Within a collision-limit estimate on CCSD(T)//PBE0-D3(BJ), the gas-phase reaction ZrCl3(SMe) → ZrCl3 + SMe (remark: not checked against measurements) is found to have an upper limit of log10 k∞ (k∞ in s⁻¹) at 200 °C of -19.9, an upper limit of log10 k∞ (k∞ in s⁻¹) at 300 °C of -13.3 and an upper limit of log10 k∞ (k∞ in s⁻¹) at 400 °C of -8.6.

an isolated Cl⁰–Lu⁰ atom pair (lowest electronic state located, positive if the negative end points away from Lu) was studied in scalar-relativistic r²SCAN, where its μ(R = 0.3 Å) equals 3.79 D, its μ(R = 0.35 Å) equals 0.40 D, its μ(R = 0.4 Å) equals -1.39 D, its μ(R = 0.45 Å) equals -2.37 D, its μ(R = 0.5 Å) equals 1.26 D and its μ(R = 0.6 Å) equals 1.74 D.

Within r²SCAN+rVV10 with HSE06 band edges + a hydrogenic model with r²SCAN's band mass, the point defect C_As in InAs (remark: spin-orbit coupling matters here, and is left out; this method missed its lab check) is found to have a (0/-1) acceptor level above the valence band of 0.02 eV and a (0/-1) acceptor level below the conduction band of 0.40 eV.

Within r2SCAN, an O atom (bonded to 2 Ga and 2 Zn; 2.94 Å from the defect) at interstitial H (charge -1; as a hydroxyl; nearest metals Ga at 2.3 Å, Ga at 2.3 Å, Zn at 2.4 Å, Zn at 2.5 Å and In at 3.2 Å) in amorphous InGaZnO4 quenched at 270 K/ps (remark: such values missed their lab check; a learned potential made the glass; metals trap two of the electrons, and in HSE06 such forms are almost never as stable as charge +1; includes a lasting rearrangement of the glass) is found to have a C_Q(¹⁷O) of -3.50 MHz and an EFG asymmetry parameter η of 0.85.

Within harmonic transition-state theory on RPBE//rev-vdW-DF2, the reaction Mo(CH2CHCH2)Cp(CO)2* → Mo(cyclo[CCHCHCHCH])(CH2CHCH2)(CO)2* + H* on Mo(110) precovered with 1.7 (Cp) per nm² (1.75 nm² surface supercell) (remark: may be too fast, as any rise to the separated fragments isn't counted) is found to have a log10 γ (reaction probability per gas-phase collision with the surface, no blocking by the layer, 300 °C) of -5.8.

SiHCl3* → SiCl3* + H* on Co/Si-terminated CoSi(100) was studied in RPBE//rev-vdW-DF2 (remark: a pose with a barely broken bond is lower; it probably has a faster way to split; an earlier saddle may be higher; further bonds break past the saddle), where its transition-state energy relative to the adsorbed reactant equals 0.04 eV.

Within r²SCAN+rVV10//rev-vdW-DF2, AlF/CoAl(110) with mixed Al/Co termination (remark: the same calculation in rev-vdW-DF2 missed its lab check on binding energies; the slab's lower magnetic state isn't used) is found to have a ΔG of adsorption at 200 °C and a pressure of 10 Pa, harmonic adsorbate model of -2.21 eV, a ΔG of adsorption at 300 °C and a pressure of 10 Pa, harmonic adsorbate model of -1.98 eV and a ΔG of adsorption at 400 °C and a pressure of 10 Pa, harmonic adsorbate model of -1.75 eV.

Within r2SCAN, transgranular (lattice) diffusion of Sb in fcc Cu (remark: this method missed its lab check) is found to have an Ea (diffusion, incl. any defect formation) of 1.63 eV.